{"formula": "Ba₄HfO₁₂TiZr₂", "sg": "I4/mmm", "xc": "LDA", "remark": "doubtful: it includes the strain energy of another functional's geometry", "energy of mixing from Ba2HfZrO6 and Ba2TiZrO6 in the P4/mmm structure [meV/atom]": -1.019}